Computed values

## tetragonal Mg9AgIn2 (P4/mmm)
r2SCAN results
hyperbolic bandwidth: 0.00 eV
average imaginary part of the interband relative permittivity (800–2500 nm): 57

## tetragonal ScCo2SiB (I4mm)
r2SCAN results
hyperbolic bandwidth: 0.00 eV
average imaginary part of the interband relative permittivity (800–2500 nm): 25

## hexagonal LaPt4Zn6 (P-6m2)
r2SCAN results
hyperbolic bandwidth: 0.00 eV
average imaginary part of the interband relative permittivity (800–2500 nm): 67

## orthorhombic Sr3In8Ga3 (Immm)
r2SCAN results
hyperbolic bandwidth: 0.00 eV
average imaginary part of the interband relative permittivity (800–2500 nm): 51

## orthorhombic Sc3Mg2Ru (Cmmm)
r2SCAN results
hyperbolic bandwidth: 0.00 eV
average imaginary part of the interband relative permittivity (800–2500 nm): 37

## orthorhombic CsYAuTe3 (Cmcm)
r²SCAN+rVV10 results
hyperbolic bandwidth: 0.54 eV
average imaginary part of the interband relative permittivity (800–2500 nm): 6.3

## trigonal Hf3C2N (P-3m1)
r2SCAN results
hyperbolic bandwidth: 0.00 eV
average imaginary part of the interband relative permittivity (800–2500 nm): 11

## monoclinic Nb5W5Mo2 (C2/m)
r2SCAN results
hyperbolic bandwidth: 0.00 eV
average imaginary part of the interband relative permittivity (800–2500 nm): 38